| Compound | Symmetry | Method | Result |
|---|---|---|---|
| Na3K2P3O10 | C2/c | DFT-r2SCAN | field gradient Vzz (K) 3.15 ×10²¹ V/m²; field gradient's asymmetry (K) 0.20; quadrupole coupling size (K) 4.59 MHz; highest NQR line (K) 2.31 MHz |
| Ca5MnO6 | C2/m | r2SCAN+U | field gradient Vzz (Mn) -0.27 ×10²¹ V/m²; field gradient's asymmetry (Mn) 0.57; quadrupole coupling size (Mn) 2.17 MHz; highest NQR line (Mn) 0.617 MHz |
| CoSn4 | Ccce | DFT-r2SCAN | field gradient Vzz (Co) 1.46 ×10²¹ V/m²; field gradient's asymmetry (Co) 0.11; quadrupole coupling size (Co) 14.8 MHz; highest NQR line (Co) 3.16 MHz; field gradient Vzz (Sn) 13.4 ×10²¹ V/m²; field gradient's asymmetry (Sn) 0.66 |
| GaLaOSe2 | Pca21 | DFT-r2SCAN | field gradient Vzz (La) 13.5 ×10²¹ V/m²; field gradient's asymmetry (La) 0.03; quadrupole coupling size (La) 67.3 MHz; highest NQR line (La) 14.4 MHz; field gradient Vzz (Ga) -7.69 ×10²¹ V/m²; field gradient's asymmetry (Ga) 0.46 |
| AgCaSr2N | P4/mmm | r2SCAN+rVV10 | field gradient Vzz (Sr) -19.7 ×10²¹ V/m²; field gradient's asymmetry (Sr) 0.09; quadrupole coupling size (Sr) 145 MHz; highest NQR line (Sr) 24.2 MHz; field gradient Vzz (Ca) -11.8 ×10²¹ V/m²; field gradient's asymmetry (Ca) 0.00 |
| Cs2NaAlCl6 | Fm-3m | r2SCAN+rVV10 | field gradient Vzz (Cs) 0.00 ×10²¹ V/m²; field gradient Vzz (Na) 0.00 ×10²¹ V/m²; field gradient Vzz (Al) 0.00 ×10²¹ V/m²; field gradient Vzz (Cl) 11.4 ×10²¹ V/m²; field gradient's asymmetry (Cl) 0.00; quadrupole coupling size (Cl) 22.4 MHz |
| AgAu2AlTe4 | I-42m | r2SCAN+rVV10 | field gradient Vzz (Ag) 1.25 ×10²¹ V/m²; field gradient's asymmetry (Ag) 0.00; field gradient Vzz (Al) -0.20 ×10²¹ V/m²; field gradient's asymmetry (Al) 0.00; quadrupole coupling size (Al) 0.708 MHz; highest NQR line (Al) 0.212 MHz |
| CoMgY2La | P4/mmm | DFT-r2SCAN | field gradient Vzz (Mg) 0.28 ×10²¹ V/m²; field gradient's asymmetry (Mg) 0.00; quadrupole coupling size (Mg) 1.34 MHz; highest NQR line (Mg) 0.402 MHz; field gradient Vzz (Co) 5.31 ×10²¹ V/m²; field gradient's asymmetry (Co) 0.00 |
| Ti6Si2S | P-62m | DFT-r2SCAN | field gradient Vzz (Si) 2.76 ×10²¹ V/m²; field gradient's asymmetry (Si) 0.00; field gradient Vzz (S) -2.18 ×10²¹ V/m²; field gradient's asymmetry (S) 0.00; quadrupole coupling size (S) 3.65 MHz; highest NQR line (S) 1.83 MHz |
| AgLi3Br4 | Pmn21 | r2SCAN+rVV10 | field gradient Vzz (Ag) 0.20 ×10²¹ V/m²; field gradient's asymmetry (Ag) 0.66 |
| Sc2CBi | P63/mmc | DFT-r2SCAN | field gradient Vzz (Sc) 1.59 ×10²¹ V/m²; field gradient's asymmetry (Sc) 0.00; quadrupole coupling size (Sc) 8.46 MHz; highest NQR line (Sc) 1.81 MHz; field gradient Vzz (C) 0.49 ×10²¹ V/m²; field gradient's asymmetry (C) 0.00 |
| NiErP | P63/mmc | DFT-r2SCAN | field gradient Vzz (Ni) 5.23 ×10²¹ V/m²; field gradient's asymmetry (Ni) 0.00; quadrupole coupling size (Ni) 20.5 MHz; highest NQR line (Ni) 10.2 MHz; field gradient Vzz (P) -0.26 ×10²¹ V/m²; field gradient's asymmetry (P) 0.00 |